According to GAM, Chevrel phase Mo6CdS8 has a D(E) averaged from about 0.4 eV below to about 0.4 eV above E_F of 0.569 states/eV per atom.

At the HSE12 level, a neutral carbon vacancy (site 1 of 3) in C3 Nb2 Ta3 Ti1 in P3m1 (supercell size: 36 atoms) shows a D(E) averaged from about 0.4 eV below to about 0.4 eV above E_F of 0.375 states/eV per atom.

According to r2SCAN+SOC, a hafnium-for-yttrium substitution in Cu1 Mg3 Si2 Y3 in P-62m (1 in every 9 substituted) has a D(E) averaged from about 0.4 eV below to about 0.4 eV above E_F of 0.382 states/eV per atom.

At the DFT-HSE06 level, a copper-for-magnesium substitution in Ag1 Au1 Mg2 in P4/mmm (1 in every 16 substituted) shows a D(E) averaged from about 0.4 eV below to about 0.4 eV above E_F of 0.242 states/eV per atom.

According to r2SCAN+SOC, a lead-for-tin substitution in Ni5 Pt1 Sn2 in I4/mmm (1 in every 8 substituted) has a D(E) averaged from about 0.4 eV below to about 0.4 eV above E_F of 0.692 states/eV per atom.

According to BEEF-vdW, a hafnium-for-yttrium substitution (13-fold site) in Au1 Rh3 Y4 in P4/mmm (1 in every 16 substituted) has a D(E) averaged from about 0.4 eV below to about 0.4 eV above E_F of 0.580 states/eV per atom.

According to DFT-r2SCAN, a lead-for-tantalum substitution (site 1 of 2) in N4 Ta2 Ti1 W1 in P3m1 (1 in every 8 substituted) has a D(E) averaged from about 0.4 eV below to about 0.4 eV above E_F of 0.287 states/eV per atom.

According to WC, Au5 Sb1 Si1 in P4/mmm (remark: doubtful) has a D(E) averaged from about 0.4 eV below to about 0.4 eV above E_F of 0.282 states/eV per atom.